Computed values

NbTaW6 (P4/mmm)
functional: r²SCAN
lattice constant a: 4.522 Å
c-axis lattice parameter: 6.400 Å
density: 17.47 g/cm3
average nearest-neighbor distance: 2.769 Å